At the r²SCAN+U level, BiFeO3 [R-3] shows a heat of formation of -1.47 eV/atom.

At the r²SCAN level, the (211) surface of Pd₂ErGe [Pnma, No. 62] shows a workfunction of 4.15 eV.